First-principles data

Within rev-vdW-DF2, Hg2GeTe4 (No. 82) is found to have a wavenumber of the lowest-lying optical phonon at the Brillouin zone centre (negative if imaginary) of 31.13 1/cm. CdLiVO4 (No. 63) (P = 5 GPa) was studied in PBEsol, where its wavenumber of the lowest-lying optical phonon at the Brillouin zone centre (negative if imaginary) equals 90.05 1/cm, its mean high-frequency relative permittivity equals 4.249 and its orientationally averaged refractive index in the long-wavelength limit equals 2.061. Within PET-OMAD-S+D3(BJ) (machine-learned potential), Sr2ZnPBi (No. 11) is found to have a wavenumber of the lowest-lying optical phonon at the Brillouin zone centre (negative if imaginary) of 36.66 1/cm, a κl,avg (300 K) of 1.766 W/mK and an isotopically pure lattice thermal conductivity κ_pure at 300 K, averaged over x, y and z of 1.774 W/mK. Within rVV10, AgSbS2 (No. 62) is found to have a wavenumber of the lowest-lying optical phonon at the Brillouin zone centre (negative if imaginary) of 11.15 1/cm.